Computed values

formula & symmetry & system & theory & result \\
\hline
KMgBO3 & P213 & - & strained cells' levels (r²SCAN, without spin-orbit coupling) & electron deformation potential 3.5 eV \\
NiCu2Zn & P4/mmm, no. 123 & - & r²SCAN & G 71 GPa; modulus of elasticity 186 GPa \\
8H-Ba2CrTaO6 & - & - & r²SCAN+U & G 94 GPa; modulus of elasticity 235 GPa \\
La2NiSb & Pnma & (100) surface & r²SCAN & surface formation energy 0.87 J m⁻² \\
Ni2Se & P4/nmm, no. 129 & - & r²SCAN & degree of current spin polarization (negative when minority-spin dominated) 0.00 %; minimum plasma frequency over all directions 3.64 eV; largest principal plasma frequency 4.88 eV; ρ0λ 8.7 10⁻¹⁶ Ω m²; ρ0λ along the optimal transport axis 7.5 10⁻¹⁶ Ω m²; product of bulk resistivity and mean free path along the least favourable axis 12.9 10⁻¹⁶ Ω m² \\
Co2Se2ICl & Pmm2 & - & r²SCAN+rVV10 & ΔHf -0.41 eV/atom \\
cadmium diphosphide & P63/mmc, no. 194 & - & optB86b-vdW & ΔHf 0.08 eV/atom \\
LiMgGe & F-43m, no. 216 & - & r²SCAN & cell volume per atom 20.6 A^3/atom \\
BaCa2MgSi2O8 & P-3, no. 147 & - & r²SCAN+rVV10 & bulk modulus B 119 GPa \\
pyrite-type osmium diselenide & - & - & Meep, on r²SCAN & wire-grid polarizer extinction ratio at 193 nm 25.9 dB; wire-grid polarizer transmittance at 193 nm 29 % \\
Ba3Lu2O6 & I4/mmm, no. 139 & - & PBEsol & net magnetization 0.00 Bohr magnetons per atom \\
(10-12) Ca2VO3 surface & P-3m1, no. 164 & - & r²SCAN & surface formation energy 0.92 J m⁻² \\
GaAlO3 & Pna21, no. 33 & temperature: 300, mass of: Ga, mass: 27.0 & Boltzmann equation in the hybrid HSE06, with Ga's mass set to 27 & ⟨κl⟩ (300 K, BTE, HSE06, one element assigned a different mass) 5.82 W m⁻¹ K⁻¹; largest principal value of the HSE06 BTE lattice thermal conductivity tensor at 300 K after mass substitution on one element 6.78 W m⁻¹ K⁻¹; HSE06 Boltzmann-transport lattice thermal conductivity κl along the poorest-conducting direction at 300 K after mass substitution on one element 5.34 W m⁻¹ K⁻¹; phonon thermal conductivity anisotropy (highest/lowest direction) at 300 K from the Boltzmann equation in HSE06, with mass substitution on one element 1.27; directionally averaged lattice thermal conductivity of the isotopically pure crystal at 300 K from the Boltzmann transport equation using HSE06, with an altered atomic mass for one element 5.87 W m⁻¹ K⁻¹; average phonon linewidth-to-frequency ratio at 300 K from the HSE06 Boltzmann transport equation with the mass of one element altered 1.75 % \\
CeCdIn & P-3m1 & - & r²SCAN & net magnetization 0.00 Bohr magnetons per atom \\
Cd4Ge2O7(O3) & Imm2, no. 44 & temperature: 300 & Boltzmann equation in PET-MAD, on a structure that the potential relaxed and DFT didn't & mean LTC at 300 K (phonon Boltzmann equation, machine-learned force field) 1.04 W m⁻¹ K⁻¹; phonon thermal conductivity in the direction of highest conductivity at 300 K from Boltzmann transport calculations with an ML potential 1.16 W m⁻¹ K⁻¹; κL along the lowest-κ direction at 300 K (MLIP, BTE) 0.84 W m⁻¹ K⁻¹; ratio of maximum to minimum directional lattice thermal conductivity at 300 K from the Boltzmann transport equation with a machine learning interatomic potential 1.38; orientation-averaged phonon thermal conductivity at 300 K excluding phonon-isotope scattering (BTE with MLIP force constants) 1.04 W m⁻¹ K⁻¹; average fractional linewidth Γ/ω at T = 300 K from the phonon BTE with an ML potential 7.67 % \\
(10-12) CdZrN2 surface & P3m1, no. 156 & - & r²SCAN & surface formation energy 1.30 J m⁻² \\